When a surface Hf atom (bonded to 6 O, and to N of the adsorbate; 1.5 Å below the adsorbate-free surface's top heavy atom) beside intact adsorbed SiMe3(NHSiMe3) on hydroxylated monoclinic HfO2(-111), with 2.3 terminal OH and 2.3 bridging OH per nm² (coverage 0.76 per nm²) is calculated with HSE06 ΔSCF on r²SCAN+rVV10 geometries (remark: its lab check passed, but had no case like this; its calibration, in a metal, may not carry over; less sure for a transition metal in a compound), the core-level Hf 4f7/2 binding energy (from the vacuum level of the adsorbate-free surface, calibrated to one measured line) is 21.46 eV.